We ran DFT (PBEsol) on YInAl2N4 (C2/m) and found that its bulk modulus is 203 GPa.
When Mg2PdAl (P4/mmm) is calculated with r2SCAN meta-GGA, the bulk modulus is 84 GPa.
We ran SevenNet-0 (machine-learned potential) on Ta1 V8 Zr3 (R3m) and found that its bulk modulus is 159 GPa.
When Ir5Au (Cmmm) is calculated with SevenNet-l3i5 (machine-learned potential), the bulk modulus is 259 GPa.
When Br1 Ca1 O6 Rh1 (P312) is calculated with HSE06 hybrid DFT, the bulk modulus is 120 GPa.
We ran r2SCAN meta-GGA on Ag1 Al4 Co2 Ni1 (Pmm2) (remark: doubtful) and found that its bulk modulus is 154 GPa.
When C6H18N8O6S2 (P-1) is calculated with r2SCAN+D3(BJ), the bulk modulus is 23 GPa.
We ran PET-OMat-S (machine-learned potential) on Rb2SCl4Br2 (I4/mmm) and found that its bulk modulus is 8 GPa.
When Sc2 Zn1 (I4/mmm) is calculated with DFT (PBEsol), the bulk modulus is 70 GPa.
We ran r2SCAN meta-GGA on In1 Ir7 (Fm-3m) and found that its bulk modulus is 327 GPa.
We ran HSE06 hybrid DFT on H6 Mg1 Sn1 (P312) and found that its bulk modulus is 33 GPa.
We ran DFT (PBEsol) on Co1 In1 Mg1 Zr1 (F-43m) (on the lattice of MgZrIrIn) and found that its bulk modulus is 89 GPa.
We ran DFT-LDA on magnesium thioaluminate (R-3m) and found that its bulk modulus is 46 GPa.
When In1 Ni2 (Pnma) is calculated with PET-OMat-S (machine-learned potential), the bulk modulus is 139 GPa.
We ran PET-OMat-S (machine-learned potential) on Ti2Cu2GeSiSb2 (P-4m2) and found that its bulk modulus is 96 GPa.
In the lab, CuH (P63mc) shows a bulk modulus of 72.5 GPa (298 K, DAC XRD compression). When rock-salt copper hydride is calculated with DFT (PBEsol), the bulk modulus is 154 GPa.
We ran r2SCAN+D3(BJ) on C20H12N4S4 (C2/c) and found that its bulk modulus is 13 GPa.
When ordered Hg0.75Mg0.25Te (R3m) is calculated with DFT (PBEsol), the bulk modulus is 40 GPa.
We ran PET-OMat-S (machine-learned potential) on Mo1 Nb6 (C2/m) and found that its bulk modulus is 180 GPa.
We ran rVV10 on Nb1 Se7 Te1 W3 (P3m1) and found that its bulk modulus is 47 GPa.
We ran DFT (PBEsol) on NiPtSi4 (P21212) (on the lattice of NiPtGe4) and found that its bulk modulus is 87 GPa.
When Ag1 In2 Li1 Se4 (Aem2) is calculated with SevenNet-0 (machine-learned potential), the bulk modulus is 32 GPa.
We ran DFT (PBEsol) on Cu2 S2 Sr1 (I4/mmm) and found that its bulk modulus is 81 GPa.
When Hf2Ni2GaBi (P-4m2) is calculated with r2SCAN meta-GGA, the bulk modulus is 136 GPa.
When Li2 O2 Sr1 (I4_1/amd) is calculated with MACE-MPA-0 (machine-learned potential), the bulk modulus is 61 GPa.
We ran MACE-MPA-0 (machine-learned potential) on Ge1 Si7 Sn6 (Imm2) and found that its bulk modulus is 64 GPa.
We ran r2SCAN meta-GGA on Pt1 Zr3 (Cmcm) and found that its bulk modulus is 112 GPa.
We ran DFT (PBEsol) on AlInS2 (R3m) and found that its bulk modulus is 63 GPa.
We ran DFT (PBEsol) on Cu1 Pd1 Ti4 (P4/mmm) (on the lattice of Zr4PdCu) and found that its bulk modulus is 44 GPa.
We ran SevenNet-0 (machine-learned potential) on Co5 Cr2 Ta1 (Cmmm) and found that its bulk modulus is 195 GPa.
We ran r2SCAN+D3(BJ) on C14H20MnN2S10 (P-1) and found that its bulk modulus is 11 GPa.
When Fe8 Ge4 Li3 Zn1 (I4/mmm) is calculated with r2SCAN meta-GGA (remark: doubtful: it relaxed to a cell whose proportions differ from the given one's by over 8%), the bulk modulus is 64 GPa.